O$_{2}$Si (P2$_{1}$3, no. 198), neutral v$_{\mathrm{Si}}$ (site 1 of 2), 24 atoms/cell by r²SCAN → average outward displacement of the defect's nearest neighbors 0.160 Å, maximum change in position of a host atom 0.524 Å
HfSe$_{2}$Te$_{2}$Zr (P$\bar{3}$m1, no. 164) by r2SCAN+D3(BJ) → unit-cell edge length a 3.864 Å, c lattice constant 12.96 Å
Al$_{4}$InP$_{5}$ (11$\bar{2}$0) surface (R3m, no. 160), d$_{slab}$ = 7.8 Å by HSE03 → electron affinity (EA) 4.1 eV
HfO$_{3}$Zn (C2/m, no. 12) by SevenNet-l3i5+D3(BJ) (machine-learned potential) → Θ$_{D}$ (elastic) 349.6 K
AlGa$_{3}$Te$_{4}$, freestanding sheet by r²SCAN → electron affinity (EA) 3.8 eV
C$_{2}$TaV (R$\bar{3}$m, no. 166), neutral Va$_{\mathrm{Ta}}$, 28 atoms/cell by rVV10 → electronic density of states near the Fermi level (within about 0.4 eV) 0.385 states/eV per atom
Ga$_{2}$InN$_{4}$Sc (11$\bar{2}$0) surface (P3m1, no. 156), d$_{slab}$ = 8.4 Å by LDA → E$_{vac}$ − E$_{VBM}$ 5.1 eV
O$_{4}$TiV (010) surface (Cmmm, no. 65), d$_{slab}$ = 13.2 Å by vdW-DF2 (remark: doubtful: it includes the strain energy of another functional's geometry) → surface energy per unit area 0.4 J/m²
AlGaB4N6 (Pm), substitutional Zn impurity at the B site (site 1 of 4), substituted fraction x = 1/8 by PBEsol (remark: doubtful: the moment doesn't fit the electron count, so bands are partly filled on this k-mesh) → total spin magnetic moment of the cell 0.562 μB, max. atomic spin moment m$_{s}$ 0.125 μB
alpha-Li$_{3}$N (10$\bar{1}$0) surface, d$_{slab}$ = 18.8 Å by PBEsol (remark: doubtful: the cell may not be fully relaxed) → E$_{vac}$ − E$_{VBM}$ 2.8 eV
AuZn (P6$_{3}$/mmc, no. 194), neutral v$_{\mathrm{Au}}$, 32-atom supercell, Au-rich conditions by WC (remark: doubtful: it includes the strain energy of another functional's geometry) → energy of formation 1.0 eV
SiTi (100) surface (Cmmm, no. 65), d$_{slab}$ = 9.0 Å by PBEsol → electronic density of states near the Fermi level (within about 0.2 eV) 0.765 states/eV per atom
B1 CGe (001) surface, d$_{slab}$ = 6.5 Å by PBEsol → theoretical E$_{gap}$ 0.0 eV
Al2NP (R3m), (11-20) surface, 3.4 Å film by PET-OMat-S (machine-learned potential) → surface energy per unit area 0.4 J/m²
NbO$_{6}$Pb$_{2}$Ti (P4/mmm, no. 123), neutral v$_{\mathrm{O}}$ (next to 2 Nb), vs. pure elements, 30 atoms/cell by PBEsol → energy of formation 5.2 eV
AsGa$_{5}$Sb$_{4}$ (010) surface (Cm, no. 8), d$_{slab}$ = 8.5 Å by PET-OMat-S (machine-learned potential) → surface energy per unit area 0.4 J/m²